Crystal; Symmetry; System; Method; Remark; E_vac − E_VBM [eV]
MnSn₂O₂Cl₂; C2/m; nanosheet, layer count 1; r2SCAN+rVV10; not the ground state; 5.36
ordered Ge₀.₅Si₀.₅O₂; Pc; (010) facet, t_film = 7.1 Å; HSE06@PBE; -; 9.31